DFT results

Q: What does HISS give for the W_Hf defect near the amorphous HfO2/1L WS2 interface (2.2 Å into the amorphous HfO2 from interface 1, at a site bonded to 7 O) (remark: one site in one model; one charge is only metastable; the defect moves or rebonds away from this site; the same calculation in HSE06 missed its lab check)?
A: The Fermi level at the -1/-2 charge-state crossover, relative to the monolayer WS2 VBM is 3.07 eV.